DFT results

HfNbCu in P4/nmm, in the HfMoCu lattice | r²SCAN | lowest optical phonon frequency at Γ (imaginary shown as negative): 68.69 cm^-1
TaWMo2S8 in P3m1 | rVV10 | lowest optical phonon frequency at Γ (imaginary shown as negative): 16.67 cm^-1